DFT results

F at the Σ3 STGB (boundary plane (111), tilt axis [1-10]) in bcc W, solute coverage 1.44 atoms/nm² by PBEsol (remark: the same calculation in r2SCAN missed its lab check) → lowest segregation energy E$_{seg}$,min with respect to the most stable solute site in bulk W (negative if bound) -2.79 eV